compound, space group, case, theory, result
HfSTe, "P-3m1, No. 164", random solid solution, HSE06, smallest direct gap among the calculated k-points 1.64 eV
Bi2O2Te0.75Se0.25, "I4/mmm, No. 139", random solid solution, HSE06, smallest direct gap among the calculated k-points 1.83 eV; calculated band gap bowing parameter -0.58 eV
Ti0.103Zr0.897S2, "P-3m1, No. 164", random solid solution, HSE06, smallest direct gap among the calculated k-points 2.46 eV; calculated band gap bowing parameter 0.47 eV
Bi2O2Te0.875Se0.125, "I4/mmm, No. 139", random solid solution, HSE06, smallest direct gap among the calculated k-points 1.77 eV; calculated band gap bowing parameter -0.56 eV